Simulation summary

(101)-oriented SiO2 in the alpha-cristobalite phase with 4.9 surface F atoms per nm², etch step (*O)3SiF + HF(g) + HF(g) → (*O)2SiF2 + *OH + HF(g) (HF breaking the Si-O back bond, with a second HF as the proton's relay), 1.63 nm² cell by HSE06-D3(BJ)//r2SCAN+rVV10 (remark: not checked against measurements) -> E_coads (both molecules before reaction, negative when bound) -0.60 eV, ΔE (separated reactants → separated products) 0.19 eV, energy of the separated products relative to the separated reactants for the best site found -0.25 eV, adsorbed product complex energy with respect to the isolated reactants -0.11 eV